compound, case, method, remark, Gibbs energy barrier at 25 °C (largest rise from the reactants or any minimum reached first) [kJ/mol], "log10 of the Eyring rate per bond in s⁻¹ (25 °C, 1 mol/L of etchant)"
aqueous oxidation of the Si-Si bond of Si(OSiH3)3-SiH3 (a cluster model of silicon under its native oxide) by HO2⁻, "reactants plus 3 explicit H2O, etchant conc. 1 M, multistep oxidative route", r2SCAN-D4/SMD//B3LYP-D4, "this method missed its lab check; rough, as its top isn't a saddle", 33.9, 6.8